wurtzite GaN (P63mc), Ca on Ga's site next to S on N's site, net spin 1 μB at charge +1 and 0 μB at charge 0
functional: HISS
remark: this method missed its lab check
ε(0/+) − E_v: 0.63 eV
E_c − ε(0/+): 3.42 eV

Al2SbAs (P-4m2), interstitial F, an ordered alloy
functional: DD-RSH-CAM
remark: not converged with the cell's size; a lower state may be missing; spin-orbit coupling matters here, and is left out; a charge may not be stable; this method missed its lab check
ε(0/+) − E_v: 0.17 eV
E_c − ε(0/+): 1.25 eV
ε(−/0) − E_v: 0.41 eV
E_c − ε(−/0): 1.01 eV

interstitial Ag atom in amorphous hydrogenated silicon carbonitride, a-SiCN:H, containing 39 at.% H, ensemble mean over amorphous models, lowest-energy site in each
functional: r2SCAN+rVV10 on r2SCAN geometries
remark: not checked against measurements; the glass is a bond-switching model
ε(−/+) − E_v: 1.85 eV

zinc-blende InP (F-43m), Ga on P's site, in its lowest form at each charge
functional: DFT-HSE06
remark: the spin is unsure
ε(−/0) − E_v: 0.79 eV
d(E_T − E_V)/dp, 0/-1 level: -2 meV/GPa
pressure coefficient of the (0/-1) transition level relative to the conduction band, as depth below the CBM: 91 meV/GPa

ZrSiO4 (I41/amd), Ca on Si's site
functional: DFT-HSE06
remark: the host's gap may be too narrow
ε(+/3+) − E_v: 1.06 eV
E_c − ε(+/3+): 5.40 eV

A-La₂O₃, C-for-O substitution (CO), spin-polarized, total moment 0 μB at charge state +4 and 1 μB at charge state +3, not the lowest-energy structure but a metastable one at charge state +4
functional: DFT-r2SCAN
remark: one charge is never the lowest (negative U); this method missed its lab check
ε(3+/4+) − E_v: 1.92 eV
E_c − ε(3+/4+): 2.30 eV

quartz (SiO₂) (P3₂21), defect pair of a Hf-for-Si substitution and interstitial O (Hf_Si–Oᵢ), energetically preferred configuration in each charge state
functional: DD-r2SCAN
remark: not checked against measurements
ε(2−/−) − E_v: 6.02 eV

anatase (TiO₂), defect pair of a N-for-O substitution and an Y-for-Ti substitution (NO–YTi), energetically preferred configuration in each charge state
functional: DFT-r2SCAN
remark: the pair may not be bound; its two charges lie on unlike sites or axes; not checked against measurements
ε(2−/+) − E_v: 1.64 eV
d(E_T − E_V)/dp, +1/-2 level: -7 meV/GPa
pressure coefficient of the (+1/-2) transition level relative to the conduction band, as depth below the CBM: 3 meV/GPa

Pb2ZrTiO6 (R3m), Se on O's site, on the 9b site with 1 Ti + 1 Zr neighbours at a mean 2.05 Å
functional: r2SCAN with HSE06 band edges
remark: a lower state may be missing; an unsure finite-size correction; the host's gap is unsure
ε(0/6+) − E_v: 1.28 eV
E_c − ε(0/6+): 2.59 eV

MgZnSe2 (P-4m2), interstitial Ru, an ordered alloy
functional: DD-RSH-CAM
remark: a lower state may be missing; less sure for a partly filled d or f shell; this method missed its lab check
ε(+/2+) − E_v: 1.50 eV
E_c − ε(+/2+): 2.25 eV
ε(0/+) − E_v: 2.35 eV
E_c − ε(0/+): 1.40 eV

4H-SiC, defect pair of an As-for-Si substitution and a P-for-C substitution (AsSi–PC), C_h–Si_k site pair, total magnetization 1 μ_B (q = +1) and 0 μ_B (q = 0)
functional: DFT-HSE06
remark: one charge is never the lowest (negative U); the same atoms are lower as another defect
ε(0/+) − E_v: 2.47 eV
E_c − ε(0/+): 0.67 eV

quartz-type GeO₂, Au-for-Ge substitution (AuGe)
functional: r2SCAN with HSE06 band edges
remark: not converged with the cell's size; spin-orbit coupling matters here, and is left out; less sure for a partly filled d or f shell; a charge may not be stable; an unsure finite-size correction; the carriers may be the host's own; the host's gap may be too narrow
ε(3+/4+) − E_v: 0.00 eV
E_c − ε(3+/4+): 5.48 eV

wurtzite CdS, Se-for-S substitution (SeS)
functional: DD-RSH-CAM
remark: a charge may not be stable
ε(0/2+) − E_v: 0.16 eV
E_c − ε(0/2+): 2.65 eV

α-CaF₂, defect pair of a Na-for-Ca substitution and a missing F atom (NaCa–VF), energetically preferred configuration in each charge state
functional: DD-r2SCAN
remark: not checked against measurements
ε(0/+) − E_v: 2.72 eV
d(E_T − E_V)/dp, +1/0 level: -8 meV/GPa
pressure coefficient of the (+1/0) transition level relative to the conduction band, as depth below the CBM: 79 meV/GPa

AlN, defect pair of a Ge-for-Al substitution and a missing N atom (GeAl–VN), net spin moment: 1 μB for charge +1, 0 μB for charge 0
functional: DFT-HSE06
ε(0/+) − E_v: 3.39 eV
E_c − ε(0/+): 2.21 eV

one extra Y atom in phosphosilicate glass whose P:Si atomic ratio is 1:8, ensemble mean over amorphous models, lowest-energy site in each
functional: DFT-r2SCAN
remark: not checked against measurements; the glass is a bond-switching model
ε(+/3+) − E_v: 1.50 eV
ε(0/+) − E_v: 4.40 eV